| compound | space group | system | theory | V/N [Å³ per atom] |
|---|---|---|---|---|
| MgMnPt4 | I4/mcm | - | PBE | 16 |
| Sc5InN6 | C2/m | +1.6% biaxial strain in the (001) plane | MACE-MPA-0+D3(BJ) (machine-learned potential) | 12 |